Formula; Symmetry; Method; Absorption of a small sphere in water (400 to 700 nm) [μm²/μm³]; Absorption of a small sphere in water (700 to 1350 nm) [μm²/μm³]
AgTi₄N₂; #63; DFT (r2SCAN); 16; 5.0
AgPtMg₂; #123; DFT (r2SCAN); 20; 2.5
TiAlN₂; #123; DFT (r2SCAN); 29; 16
Ag₃Rh₂Mg₃; #189; DFT (r2SCAN); 20; 4.9
Pd₃Ru₃Ta₂; #47; DFT (r2SCAN); 7.5; 3.4
Ba2RhZrO6; Fm-3m; DFT (r2SCAN); 3.2; 0.87
SnZn₁₁; #141; DFT (r2SCAN); 4.6; 1.4
AuCu₅; #8; DFT (r2SCAN); 24; 2.7
SnGeAsP; #156; r2SCAN+rVV10; 7.7; 1.9
Ti2PtCuGa2; P-6m2; DFT (r2SCAN); 15; 4.5
SnInRh₂Sr; #129; DFT (r2SCAN); 25; 5.4
Pd₅La₂; #66; DFT (r2SCAN); 13; 6.9